## gas-phase reaction SiMe3(OEt) + HF → SiMe3F + EtOH
r2SCAN-D4//PBE0-D3(BJ) results
remark: not checked against measurements
enthalpy of reaction at 298 K: -47.9 kJ/mol

## isolated slab of 6 cation layers cleaved from bulk rutile GeO$_2$ (P42/mnm) along the (101) plane, (2×1) surface cell of 46 Å², 5 H$_2$O adsorbed per side
r2SCAN on r2SCAN+rVV10 geometries results
remark: not checked against measurements
excess energy over bulk rutile (space group P42/mnm) and isolated H$_2$O at 0 K: -151.6 meV per cation

## clean (111) surface of copper, F atom (bonded to 3 Cu of the surface) of reacted GeF4 (split into F3Ge (on Cu) and F (on Cu)), 1.14 nm⁻² coverage
RPBE ΔSCF on r2SCAN+rVV10 geometries results
remark: its lab check passed, but had no case like this; other products may be lower
E$_B$(F 1s) (E$_F$ = 0, calibrated to one experimental line): 683.08 eV

## native oxide of molybdenum, modeled as amorphous MoO$_3$ with 4.1 OH per nm², reaction AcOH → OAc* + H* (by O-H scission; AcOH = acetic acid), surface cell area 1.46 nm²
HSE06-D3(BJ)//r2SCAN+rVV10 results
remark: r2SCAN+rVV10 missed its lab check on barriers; a lower path may exist; one patch of a glass that a learned potential made
E$_a$ from the adsorbed state: 0.63 eV
saddle-point energy relative to the isolated reactants: -0.29 eV

## GaN (P63mc), Se on N's site at the I2 stacking fault on (0001), charge +1
DFT-r2SCAN results
remark: not checked against measurements
dopant segregation energy at the site closest to the fault plane, taken from the side of the polar fault with the lower dopant energy, negative values meaning segregation is favored: -0.004 eV
dopant segregation energy at the most favorable site near the fault, taken from the side of the polar fault with the lower dopant energy, negative values meaning segregation is favored: -0.028 eV

## monoclinic (P21/c) HfO2 with Ti on 6.25% of the cation sites, clamped to the polar phase's (001) plane at +1% biaxial strain, in its own lowest orientation, one quasi-random Hf30Ti2O64 cell
DFT-PBEsol results
remark: not checked against measurements
mean strain-clamped static permittivity, electronic plus ionic: 20.2
static ε^S$_{33}$ in the film frame, long axis along the normal and twofold axis in the plane: 16.4
direction-averaged optical permittivity: 5.12
lowest eigenvalue of the clamped static dielectric tensor: 16.0
intermediate principal static κ at fixed strain: 21.9
largest principal static relative permittivity ε^S: 22.7

## isolated Al adatom on H-passivated Si(111) with one H per top-layer Si atom, adsorbed without reacting with the surface
r2SCAN+rVV10 results
remark: this method missed its lab check
adatom adsorption energy vs. free atom, sign chosen so that positive means bound: 0.82 eV

## bare tungsten(110), inhibitor layer of octylphosphonic acid (bound by OctPO3H2 → PC8H18O3* + ½ H2), surface cell area 1.48 nm²
optB88-vdW//r2SCAN+rVV10 results
remark: r2SCAN+rVV10 missed its lab check on layers' densities and losses
reaction energy per newly adsorbed molecule as the surface density rises from 0 to 0.7 molecules/nm²: -3.21 eV
reaction energy per newly adsorbed molecule as the surface density rises from 0.7 to 1.3 molecules/nm²: -3.57 eV
reaction energy per newly adsorbed molecule as the surface density rises from 1.3 to 2 molecules/nm²: -3.17 eV
reaction energy per newly adsorbed molecule as the surface density rises from 2 to 2.7 molecules/nm²: -2.85 eV
reaction energy per newly adsorbed molecule as the surface density rises from 2.7 to 3.4 molecules/nm²: -3.63 eV
reaction energy per newly adsorbed molecule as the surface density rises from 3.4 to 4 molecules/nm²: -4.60 eV

## amorphous InGaZnO$_4$ quenched at 3 K/ps, Ga atom (bonded to 5 O; to 4 O without the defect; 2.34 Å from the defect) at interstitial H (charge +1; as a hydroxyl; nearest metals Ga at 2.3 Å, Ga at 2.7 Å, In at 2.8 Å, Zn at 2.9 Å and In at 3.0 Å)
DFT-r2SCAN results
remark: such values missed their lab check; a learned potential made the glass; includes a lasting rearrangement of the glass
C_Q(⁷¹Ga): -16.5 MHz
asymmetry parameter η of the electric field gradient tensor: 0.57

## removal of one chlorine atom from an isolated SnCl$_2$(AsH$_3$) molecule to leave SnCl(AsH$_3$)
B2GP-PLYP-D3(BJ)//ωB97X-D3(BJ) results
remark: not checked against measurements
energy required to break the bond at T = 0 K: 3.95 eV

## OSG (SiCOH) with one methyl group per three Si atoms (modeled as Si$_{30}$C$_{10}$O$_{55}$H$_{30}$), one Ne atom, at the migration bottleneck of one glass model, centred 2.1 Å from the nearest atom before gas insertion, tightest contact 2.25 Å from guest Ne to host H
transition-state theory on r2SCAN+rVV10 results
remark: not checked against measurements; the glass is a bond-switching model; uncertain by an order of magnitude or more; a real film may be far more permeable
common logarithm of that cell's permeation coefficient in mol/(m s Pa) for a dilute gas at 25 °C: -15.2
common logarithm of that cell's permeation coefficient in mol/(m s Pa) for a dilute gas at 200 °C: -14.5
common logarithm of that cell's permeation coefficient in mol/(m s Pa) for a dilute gas at 400 °C: -14.1

## transition state of the gas-phase oxidative addition Ir(C2H4)Cp + H2O → IrH(C2H4)Cp(OH), S = 0 pathway
ωB97X-D3(BJ) results
abs(ν$_{imag}$): 1251 1/cm
q$_{Hirshfeld}$ (first reactant fragment): 0.10 e